Calculated properties

crystal & space group & case & method & result \\
\hline
TiFeGe2 & Pbam & - & r²SCAN & bulk modulus B 134 GPa \\
(10-11) KScO2 surface & R-3m, #166 & - & r²SCAN & VBM depth below vacuum 3.02 eV \\
DyCo2B2 & I4/mmm & (105) surface, no spin & r²SCAN & surface energy per unit area 2.32 J/m2 \\
Ni18Rh2O21 & C2/m, #12 & - & r2SCAN+U & magnetization M 0.00 μB per atom \\